Within DFT-r2SCAN, Y2MnNi3 (P-3m1) is found to have a magnetization M of 0.00 Bohr magnetons per atom.
ScGe3As5 (R3m) was studied in r²SCAN+rVV10, where its cell volume per atom equals 22.7 Å3/atom.